Q: What does r2SCAN+D3(BJ)-ATM give for Cu2GaAlO4 (Pmma)?
A: The electron band mass is 0.57 m0.

Q: What does HSE give for Ga<sub>3</sub>Al<sub>2</sub>N<sub>4</sub>P (Cm)?
A: The electron band mass is 0.22 m0.

Q: What does r²SCAN give for Ba<sub>6</sub>S<sub>5</sub>Te (C2/m) (remark: doubtful)?
A: The electron band mass is 0.44 m0.

Task: estimate the GGA-PBEsol result for MgIn<sub>2</sub>Te<sub>4</sub> (I4/m).
Answer: electron band mass 0.22 m0

Task: estimate the BEEF-vdW result for Ca2SeH2 (P-3m1).
Answer: electron band mass 0.62 m0

Q: What does GGA-PBEsol give for Cs<sub>2</sub>KZrOH<sub>5</sub> (I4mm)?
A: The electron band mass is 0.80 m0.

Task: estimate the r²SCAN result for YWN<sub>3</sub> (Pm).
Answer: electron band mass 0.38 m0

Q: What does GGA-PBEsol give for K<sub>2</sub>NaLiS<sub>2</sub> (P-4m2)?
A: The electron band mass is 0.31 m0.

Q: What does GGA-PBEsol give for GeZr<sub>2</sub>O<sub>6</sub> (Cm)?
A: The electron band mass is 0.68 m0.

Task: estimate the r²SCAN result for Sr6GeO8 (Fm-3m).
Answer: electron band mass 0.40 m0

Q: What does HSE give for In<sub>3</sub>AlAsSb<sub>3</sub> (Amm2)?
A: The electron band mass is 0.03 m0.

Q: What does TASK give for BeMg<sub>3</sub>Te<sub>4</sub> (I-42m)?
A: The electron band mass is 0.38 m0.

Task: estimate the r2SCAN+D3(BJ) result for HgB<sub>2</sub>C<sub>8</sub>N<sub>8</sub> (P-3m1).
Answer: electron band mass 1.34 m0

Q: What does r²SCAN give for MgHfSiO<sub>5</sub> (Cc)?
A: The electron band mass is 0.57 m0.

Task: estimate the r²SCAN result for Pb<sub>2</sub>Cd<sub>2</sub>SSe<sub>3</sub> (R3m).
Answer: electron band mass 0.20 m0

Q: What does r²SCAN give for HgGaAlSeTe<sub>3</sub> (P1) (remark: doubtful)?
A: The electron band mass is 0.16 m0.